## Ag₃ZnO₂ [P2₁/m]
r²SCAN results
enthalpy of formation: -0.51 eV atom⁻¹

## PrCo2As2 [I4/mmm]
r²SCAN results
enthalpy of formation: -0.73 eV atom⁻¹

## WMo₂N [C2/m]
r²SCAN results
enthalpy of formation: -0.23 eV atom⁻¹

## rock-salt CrS
r²SCAN results
enthalpy of formation: -0.89 eV atom⁻¹
measured: CrS (phase not stated): formation enthalpy = -155.7 kJ/mol (298 K)

## Y₂BeO₄ [P2₁/c]
r²SCAN results
enthalpy of formation: -3.55 eV atom⁻¹

## Cs₂AgMnCl₆ [I4/mmm]
HSE06 results
enthalpy of formation: -1.52 eV atom⁻¹

## CuSnO3 [P21]
r2SCAN+rVV10 results
enthalpy of formation: -1.46 eV atom⁻¹

## SnO [Pbca]
r2SCAN+rVV10 results
enthalpy of formation: -1.41 eV atom⁻¹
measured: SnO (P4/nmm): formation enthalpy = -285.8 kJ/mol (298 K)

## Pu₅AgHg₂ [P2/m]
r²SCAN results
enthalpy of formation: -0.17 eV atom⁻¹

## Ni(BF4)F2 [R-3m]
r2SCAN+U results
enthalpy of formation: -2.29 eV atom⁻¹

## Sc₃ZrO₅N [I2₁2₁2₁]
r2SCAN+rVV10 results
enthalpy of formation: -3.53 eV atom⁻¹

## NiFe₂S₃ [R3̄c]
r²SCAN results
enthalpy of formation: -0.43 eV atom⁻¹

## CrHfTiO₇ [P2/c]
r2SCAN+rVV10 results
enthalpy of formation: -2.81 eV atom⁻¹

## TiCr₂Ir₃ [I4₁/amd]
r²SCAN results
enthalpy of formation: -0.40 eV atom⁻¹

## AgCu₂PO₄ [Cmcm]
r2SCAN+rVV10 results
enthalpy of formation: -1.32 eV atom⁻¹

## BaTcO₃ [Pm3̄m]
PBEsol results
enthalpy of formation: -2.20 eV atom⁻¹